Simulation summary

When the etch step (*Si)2SiCl2 + HCl(g) → (*Si)SiCl3 + *SiH (HCl breaking the Si-Si back bond; once the site has reacted with 1 HCl) on Si(100)-(2×1), with one Cl on each dimer atom (1.18 nm² cell) is calculated with RPBE//r2SCAN+rVV10 (remark: not checked against measurements; includes the strain of a crowded layer), the pre-reaction adsorption energy, negative for a bound state is 0.05 eV and the ΔE from the separated reactants to the product is 0.20 eV. When the etch step (*O)3Si(CH3) + H2O(g) → (*O)3Si(OH) + CH4(g) (H2O replacing CH3) on amorphous SiO₂ surface bearing 4.1 Si-CH₃ groups per square nanometer (at the Si atom initially coordinated to three O at 1.62, 1.64 and 1.67 Å and one C at 1.85 Å, breaking the 1.85 Å bond, 1.45 nm² supercell) is calculated with HSE06-D3(BJ)//r2SCAN+rVV10 with a CCSD(T) cluster correction (remark: not checked against measurements; one patch of a glass that a learned potential made; one site of one small amorphous model), the pre-reaction adsorption energy (negative = favorable) is -0.33 eV.